{"compound": "trigonal ZnHg2Se3", "space_group": "#156", "system": "(11-20) slab, 10.5 Å thin film", "method": "PBEsol+D3(BJ)", "ionization energy [eV]": 5.4}
{"compound": "monoclinic Pt2SnS2Se4", "space_group": "#12", "system": "freestanding sheet, 2 ML", "method": "TM", "ionization energy [eV]": 5.8}
{"compound": "Cs4RhO4", "space_group": "I4/m", "system": "(100) surface, 12.9 Å film", "method": "HSE06 hybrid DFT", "remark": "not the ground state", "ionization energy [eV]": 2.8}
{"compound": "orthorhombic ZnO", "space_group": "#62", "system": "(001) slab, 5.2 Å thin film", "method": "DFT-LDA", "ionization energy [eV]": 5.8, "measured": "ZnO (P63mc): ionisation energy 7.92 eV"}
{"compound": "tetragonal TiAg2MgSe4", "space_group": "#82", "system": "(100) slab, 14.8 Å thin film", "method": "HISS", "ionization energy [eV]": 6.9}
{"compound": "LiMgN", "space_group": "F-43m", "system": "(110) surface, 5.3 Å film", "method": "DFT (PBEsol)", "ionization energy [eV]": 4.0}
{"compound": "Ba2AuCuAs2", "space_group": "P-6m2", "system": "(11-20) surface, 11.0 Å film", "method": "SG4", "ionization energy [eV]": 3.2}
{"compound": "Rb2AgRhCl6", "space_group": "Fm-3m", "system": "(110) surface, 7.0 Å film", "method": "HSE12s", "ionization energy [eV]": 7.4}